lone Cs adatom on a suspended h-BN sheet, one layer thick, with one SW defect, where it lands from below; r2SCAN+rVV10 (remark: the atom heals the defect); electrons lost by Cs according to Bader charge analysis: 0.19 e; Hirshfeld magnetic moment of Cs: 0.73 μ_B; net spin moment: 1 μ_B; distance of closest approach between Cs and N atoms: 3.69 Å; distance of closest approach between Cs and B atoms: 3.71 Å
wurtzite zinc oxide in P6_3mc, Ag_Zn–Al_Zn pair, charge 0; DFT-r2SCAN; Bader charge on a single O atom at 1.2 Å from the defect centre: -1.43 e; Bader charge on a single O atom at 2.4 Å from the defect centre: -1.44 e; Bader charge on a single O atom at 2.5 Å from the defect centre: -1.44 e; Bader charge on a single Zn atom at 2.8 Å from the defect centre: 1.27 e; mean Bader charge per atom for 2 O atoms lying 2.8 Å from the defect center: -1.24 e; Bader charge on a single O atom at 3.3 Å from the defect centre: -1.43 e